Computed values

| Compound | Space group | Functional | Remark | Result |
|---|---|---|---|---|
| CdMnO₃ | R3̄, rhombohedral | r2SCAN+U | - | m_e* (∥ ab) 2.4 m0; c-axis electron effective mass 1.6 m0 |
| ScTiRh | P4/nmm, tetragonal | r2SCAN | - | width of the photon-energy range with hyperbolic dispersion 0.00 eV; mean interband ε″ (800–2500 nm) 42 |
| Na₂LiMnF₆ | P2₁/c, monoclinic | r2SCAN+U shifted to the HSE06 gap | - | direct optical absorption onset E_onset at 1 μm⁻¹ 3.69 eV; theoretical absorption onset relative to the band gap 0.11 eV; direct optical absorption onset E_onset at 10 μm⁻¹ 6.27 eV; coefficient of direct absorption for 589 nm light 0.00 per μm; ideal solar cell efficiency for a 0.5 μm thick absorber with direct absorption only 0.5 % |
| Rh₄Zn₃Si | R3̄m, rhombohedral | r2SCAN | - | unscreened plasma frequency 5.62 eV; √⟨v_F²⟩ 7.61 ×10⁵ m/s; figure of merit ρ_0λ 12.4 ×10⁻¹⁶ Ω m²; plasma frequency along the direction where it is lowest 5.15 eV; maximum plasma frequency 5.84 eV; resistivity–mean free path product along the best axis 11.8 ×10⁻¹⁶ Ω m² |
| Cu₃ZnV₄O₁₄ | P1, triclinic | r2SCAN+U | - | average atomic basin volume of copper from Bader analysis 10.8 Å³; average atomic basin volume of zinc from Bader analysis 10.1 Å³; average atomic basin volume of vanadium from Bader analysis 7.5 Å³; average atomic basin volume of oxygen from Bader analysis 15.7 Å³ |
| Ba2IrPtZn6 | Fm-3m | r2SCAN | - | CIELAB lightness 66; a* coordinate in CIELAB color space 2; CIELAB yellow-blue coordinate b* -8; C* (CIELAB color) 8 |
| MgFe3Rh4 | R-3m | r2SCAN + spin-orbit coupling | - | magneto-crystalline anisotropy energy density K_MCA 0.40 MJ/m³; anisotropy energy E_ani 0.090 meV per magnetic atom; μ₀H_a 0.68 T; hardness parameter κ 0.48; upper bound on (BH)_max 424 kJ/m³; magnetic polarization J (spin only) 1.46 T |
| Ra2N2I | C2/c | r2SCAN+rVV10 | - | Ra-6d N(E_F) per eV per Ra atom 0.26; N-2p N(E_F) per eV per N atom 0.55; I-5p N(E_F) per eV per I atom 0.013 |
| Ca2LaPt2 | P21/m | r2SCAN | - | mean Bader charge on calcium atoms 1.25 e; mean Bader charge on lanthanum atoms 1.48 e; mean Bader charge on platinum atoms -1.99 e |
| TaCl₄ | C2/m, monoclinic | r2SCAN+rVV10 shifted to the HSE06 gap | - | long-wavelength refractive index 2.15; ε_∞ 4.64; index of refraction at 589 nm 2.28; birefringence Δn at long wavelengths 0.326; birefringence at a wavelength of 589 nm 0.445; direct optical absorption onset E_onset at 1 μm⁻¹ 2.87 eV |
| Sr₂CrWO₆ | P2₁/c, monoclinic | r2SCAN+U | - | net magnetic moment μ 0.20 μB per atom |
| Fe₇Al₁₂ | P1̄, triclinic | r2SCAN | - | average atomic basin volume of iron from Bader analysis 21.0 Å³; average atomic basin volume of aluminum from Bader analysis 9.2 Å³ |
| Fe₃Pt | R3̄m, rhombohedral | r2SCAN | - | mean Bader charge on iron atoms 0.34 e; mean Bader charge on platinum atoms -1.02 e |
| Y₃RuGa₃Ge₂ | P6̄2m, hexagonal | r2SCAN | - | distance between the nearest ruthenium and gallium atoms 2.64 Å; distance between the nearest gallium and germanium atoms 2.77 Å; distance between the nearest yttrium and ruthenium atoms 2.88 Å |
| Sr₃Au₂In₉ | Immm, orthorhombic | r2SCAN | - | Sr-4d N(E_F) per eV per Sr atom 0.36; Au-5d N(E_F) per eV per Au atom 0.075; In-5s N(E_F) per eV per In atom 0.066; In-5p N(E_F) per eV per In atom 0.24 |
| Ba₂Pd₃PtAs₄ | P4̄m2, tetragonal | r2SCAN | - | CIELAB lightness 70; a* coordinate in CIELAB color space 9; CIELAB yellow-blue coordinate b* 18; C* (CIELAB color) 20 |
| SrBiO₂(NO₃) | Cm, monoclinic | HSE06 | - | theoretical direct band gap 3.51 eV; theoretical fundamental gap including spin–orbit effects 3.27 eV; theoretical smallest same-k valence-to-conduction gap with SOC 3.50 eV |
| C₂₄H₃₅I₂NO₅ | P1, triclinic | r2SCAN+rVV10 shifted to the HSE06 gap | - | long-wavelength refractive index 1.68; ε_∞ 2.83; index of refraction at 589 nm 1.71; birefringence Δn at long wavelengths 0.144; birefringence at a wavelength of 589 nm 0.171; Abbe number 29 |
| Pr4N2Te3 | Pnma | r2SCAN+rVV10 | 4f levels left out | theoretical band gap 0.97 eV |
| NdEr₃S₆ | P2₁/m, monoclinic | r2SCAN | - | valence-band separation E_v1 − E_v2 0.33 eV |
| La3Pd3Au2 | P-62m | r2SCAN | - | density of states at the Fermi energy 0.36 per eV per atom |
| Na₆O(AsO₄)Cl | F4̄3m, cubic | r2SCAN | - | theoretical band gap 2.64 eV |
| ZrFe₄B | P6/mmm, hexagonal | r2SCAN | - | density of states at the Fermi energy 0.53 per eV per atom |
| Tl2PbMnO6 | R3 | r2SCAN | - | lead 6p occupation number per atom 0.9; VBM-referenced center of mass of the occupied Pb 6p partial DOS -3.89 eV; manganese 3d occupation number per atom 4.8; VBM-referenced center of mass of the occupied Mn 3d partial DOS -3.57 eV; oxygen 2p occupation number per atom 4.9; VBM-referenced center of mass of the occupied O 2p partial DOS -3.10 eV |
| double perovskite Mn₂FeReO₆ | - | r2SCAN+U | - | elastic stiffness C11 247 GPa; elastic stiffness C12 139 GPa; elastic stiffness C13 93.3 GPa; elastic stiffness C22 294 GPa; elastic stiffness C23 112 GPa; elastic stiffness C33 190 GPa |
| FeMoSbO6 | P42nm | r2SCAN+U | - | elastic stiffness C11 268 GPa; elastic stiffness C12 165 GPa; elastic stiffness C13 152 GPa; elastic stiffness C33 368 GPa; elastic stiffness C44 92.6 GPa; elastic stiffness C66 182 GPa |
| CaNiGe | P2₁/c, monoclinic | r2SCAN | - | density of states at the Fermi energy 0.29 per eV per atom |
| Ti₂In | I4/mmm, tetragonal | r2SCAN | - | average atomic basin volume of titanium from Bader analysis 15.1 Å³; average atomic basin volume of indium from Bader analysis 25.4 Å³ |
| La₂Nd₂O₄Se₃ | Amm2, orthorhombic | r2SCAN | - | hole effective mass along [100] 0.17 m0; m_h* along b 2.0 m0; m_h* (∥ c) 11 m0 |
| HoMn12 | I-4m2 | r2SCAN | - | compression modulus 68 GPa |
| YHfRh2 | P4/mmm | r2SCAN | - | bare intraband plasma frequency ħω_p 5.62 eV; lowest bare plasma energy over all polarisations 4.67 eV; lowest bulk plasmon energy 11.94 eV; plasmonic quality factor −ε_1/ε_2 at 633 nm 0.30; total solar absorptance of an opaque surface 43 %; VLT (10 nm film) 43 % |
| Ti4Ta2Sn3C3 | C2/c | r2SCAN | - | titanium 3d occupation number per atom 2.9; E_F-referenced center of mass of the occupied Ti 3d partial DOS -2.68 eV; tantalum 5d occupation number per atom 4.0; E_F-referenced center of mass of the occupied Ta 5d partial DOS -3.51 eV; tin 5s occupation number per atom 1.4; E_F-referenced center of mass of the occupied Sn 5s partial DOS -8.08 eV |